{"formula": "Ga2NAs", "sg": "P3m1", "xc": "DFT-LDA", "remark": "doubtful: it includes the strain energy of another functional's geometry", "heat of formation [eV/atom]": -0.2}
{"formula": "monoclinic B6N5P", "sg": "Cm", "case": "(010)-plane biaxial strain: +2%, cell clamped out of plane", "xc": "DFT (PBEsol)", "effective mass of electrons [m₀]": 0.45}